When a cadmium-for-tin substitution (Cd_Sn) (next to 3 Cu and 3 Ni) in Sn4CuAuNi2 (P-3m1, no. 164) (1 of 16 replaced) is calculated with r2SCAN, the density of states within about 0.4 eV of the Fermi level is 0.438 states/eV per atom.
When KTaO3 (Amm2) is calculated with HSE06, the theoretical band gap is 3.52 eV. In the lab, KTaO3 (Pm-3m) shows a band gap of 3.5 eV (n-type).
We ran BEEF-vdW on an aluminum-for-tin substitution (Al_Sn) (9-fold site) in Sn4La10O3 (I4/mmm, no. 139) (1 of 8 replaced) and found that its density of states within about 0.4 eV of the Fermi level is 0.978 states/eV per atom.
We ran r²SCAN+rVV10+SOC on the AgRb5As2 (11-20) surface (R-3m, no. 166) (8.9 Å thick) and found that its ionization energy is 2.50 eV.